Within GFN1-xTB (tight binding), Bi3SbTe6 (space group R3m) (-1.5% biaxial strain in the (0001) plane, other dimensions held) is found to have an energy relative to the unstrained cell of 4.353 meV/atom and a mean in-plane stress, positive in tension of -1.531 GPa.

beta-tritin tetranitride was studied in PET-MAD-S 1.6 (machine-learned potential), where its formation energy equals 0.20 eV per atom.

Within vdW-DF-cx, ScB2N3 (space group Cm) (using the AlB2N3 cell parameters) is found to have a theoretical band gap of 0.55 eV.

CrTiHfN3 (space group P3m1) (under uniaxial strain of +1.2% in the [0001] direction) was studied in PBEsol, where its density of states within about 0.4 eV of the Fermi level equals 0.345 states/eV per atom, its largest spin moment on one atom equals 2.113 μB, its energy relative to the unstrained cell equals 1.359 meV/atom and its uniaxial stress, positive in tension equals 3.928 GPa.

Within GFN1-xTB (tight binding), wurtzite SiGe (space group P6_3mc) ((0001)-plane biaxial strain: +3%) is found to have a hole mass (harmonic mean over directions) of 0.205 m_e, an energy relative to the unstrained cell of 19.64 meV/atom and a mean in-plane stress, positive in tension of 4.251 GPa.

Within PBE+D3(BJ), W2Re2Se7Te (space group Pm) (under uniaxial strain of -1.5% in the [100] direction) is found to have a density of states within about 0.4 eV of the Fermi level of 0.181 states/eV per atom, an energy relative to the unstrained cell of 2.115 meV/atom and a uniaxial stress, positive in tension of -2.079 GPa.

Within PET-MAD-S 1.6 (machine-learned potential), W10GeSi5 (space group Fmm2) is found to have a shear modulus (Hill average) of 126.8 GPa, a Young's modulus (Hill average) of 325.3 GPa, a Poisson's ratio (Hill average) of 0.283, a longitudinal speed of sound in a polycrystal of 5.319 km/s, a transverse speed of sound in a polycrystal of 2.926 km/s and an elastic Debye temperature of 399.3 K.

Within MACE-MPA-0 (machine-learned potential), HfNb3WC5 (space group R3m) ((0001)-plane biaxial strain: -0.5%) is found to have an energy relative to the unstrained cell of 0.928 meV/atom and a mean in-plane stress, positive in tension of -2.605 GPa.

Within MS2, SnGeO2Te2 (space group Cmmm) is found to have a density of states within about 0.2 eV of the Fermi level of 0.288 states/eV per atom.

Within SevenNet-l3i5 (machine-learned potential), Fe3NiB4 (space group Imm2) ((010)-plane biaxial strain: +2.4%) is found to have a volume of 8.2 Å³ per atom.

Sn5SiGe6 (space group P3m1) ((11-20)-plane biaxial strain: -1%) was studied in MS2 (remark: doubtful), where its energy relative to the unstrained cell equals 1.944 meV/atom.

Cd4SSe2Te (space group Pm) ((001)-plane biaxial strain: +2%) was studied in r²SCAN, where its volume equals 30.0 Å³ per atom.

BaSr2O3 (space group P-3m1) was studied in SevenNet-l3i5 (machine-learned potential), where its formation energy equals -2.63 eV per atom.

Within RPBE, CoV2 (space group Fm-3m) is found to have a formation energy of 0.40 eV per atom.

strontium zirconium trioxide (SrZrO3) (space group Pnma) (under uniaxial strain of -3% in the [010] direction) was studied in r²SCAN (remark: doubtful: two programs disagree under PBEsol), where its hole mass (harmonic mean over directions) equals 4.554 m_e.

SnGeSi2O8 (space group Cmm2) (under uniaxial strain of -2% in the [100] direction) was studied in rigid-ion Morse (force field), where its energy relative to the unstrained cell equals 4.841 meV/atom and its uniaxial stress, positive in tension equals -8.350 GPa.